Computed values

Pr$_3$Si$_2$S$_8$Br [C2/c, monoclinic] was studied in r2SCAN, where its electron density-of-states effective mass equals 2.4 m₀, its conduction-band effective DOS at 300 K equals 9.4e+19 per cm³, its energy of the next conduction band above the lowest one equals 0.00 eV, its hole mass equals 2.2 m₀, its m$_{dh}$* equals 3.5 m₀ and its effective valence band density of states (300 K) equals 1.6e+20 per cm³.

TlGaSiO$_4$ [P31c, trigonal] was studied in r2SCAN, where its electron density-of-states effective mass equals 1.6 m₀, its conduction-band effective DOS at 300 K equals 5.3e+19 per cm³, its energy of the next conduction band above the lowest one equals 1.02 eV, its hole mass equals 2.6 m₀, its m$_{dh}$* equals 4.4 m₀ and its effective valence band density of states (300 K) equals 2.3e+20 per cm³.

Within r²SCAN+U, FeNb$_2$O$_6$ [P4$_2$/mnm, tetragonal] is found to have an electron density-of-states effective mass of 2.2 m₀, a conduction-band effective DOS at 300 K of 8.4e+19 per cm³, an E(next same-spin CB) − E(lowest CB) of 0.05 eV, a hole mass of 25 m₀, a m$_{dh}$* of 26 m₀ and an effective valence band density of states (300 K) of 3.3e+21 per cm³.

Within r²SCAN+rVV10, SrBiAuTe$_3$ [P2$_1$/m, monoclinic] is found to have an electron density-of-states effective mass of 0.67 m₀, a conduction-band effective DOS at 300 K of 1.4e+19 per cm³, an energy of the next conduction band above the lowest one of 0.22 eV, a hole mass of 0.69 m₀, a m$_{dh}$* of 2.1 m₀ and an effective valence band density of states (300 K) of 7.5e+19 per cm³.